First-principles data

Formula; Space group; Method; Energy of formation [eV per atom]
CsKPdO2; C2/m, no. 12; r2SCAN; -1.1
Au2SiSe3; Cc; r2SCAN; -0.2